We ran transition-state theory on HSE06-D3(BJ)//r2SCAN+rVV10 on the etch step (*N)3Si(NH2) + HF(g) + NH3(g) → (*N)2SiF(NH2) + *NH + NH3(g) (HF breaking the Si-N back bond, with NH3 as the proton's relay) on amorphous Si₃N₄ with NH₂ and NH surface densities of 4.3 and 4.3 nm⁻² (at the Si that starts bonded to N at 1.72, N at 1.75, N at 1.77 and N at 1.77 Å, whose 1.77 Å bond breaks, 1.16 nm² cell) (remark: r2SCAN+rVV10 missed its lab check on barriers; its edge-sharing tetrahedra may be unusually reactive; one patch of a glass that a learned potential made; one site of one small amorphous model; the surface is metastable, as it has a lower form) and found that its common logarithm of the rate coefficient in s⁻¹ for crossing the barrier from the adsorbed state at 25 °C is -22.9, its common logarithm of the rate coefficient in s⁻¹ for crossing the barrier from the adsorbed state at 250 °C is -8.3 and its common logarithm of the rate coefficient in s⁻¹ for crossing the barrier from the adsorbed state at 600 °C is -0.6.
We ran transition-state theory on HSE06-D3(BJ)//r2SCAN+rVV10 on the reaction GeCl2(g) + Cl* → GeCl3* (insertion in a surface bond) at a surface Si atom on Cl-covered Si(111) (1.15 nm² cell) (remark: not checked against measurements) and found that its common logarithm of the rate coefficient in s⁻¹ for reaction from the adsorbed state at T = 800 °C is 4.1 and its common logarithm of the rate coefficient in s⁻¹ for reaction from the adsorbed state at T = 1000 °C is 5.2.
We ran transition-state theory on r2SCAN+rVV10 on the reaction H* + H* → H2(g) (recombinative desorption) at neighbouring atoms of two dimers in one row (Si-H and Si-H) on otherwise clean Si(001)-2×1 with one P atom as the first atom's dimer partner (2.36 nm² cell) (remark: this method missed its lab check on barriers; a bare dimer is flat rather than buckled in some state) and found that its lg(k/s⁻¹) at 400 °C is -2.5, its lg(k/s⁻¹) at 600 °C is 1.4, its lg(k/s⁻¹) at 800 °C is 3.8 and its lg(k/s⁻¹) at 1000 °C is 5.4.
We ran transition-state theory on HSE06-D3(BJ)//r2SCAN+rVV10 on the reaction N-H* + Sn(NMe2)4 → N-Sn(NMe2)3* + HNMe2 (first ligand exchange) on SiO₂(101) (α-cristobalite, 4.9 NH₂/nm²) (1.63 nm² cell) (remark: r2SCAN+rVV10 missed its lab check on barriers; the surface is metastable, as it has a lower form) and found that its log10 of the rate coefficient in s⁻¹ for crossing the barrier out of the adsorbed state at 100 °C is 4.1, its log10 of the rate coefficient in s⁻¹ for crossing the barrier out of the adsorbed state at 200 °C is 5.9, its log10 of the rate coefficient in s⁻¹ for crossing the barrier out of the adsorbed state at 300 °C is 7.1 and its log10 of the rate coefficient in s⁻¹ for crossing the barrier out of the adsorbed state at 400 °C is 7.9.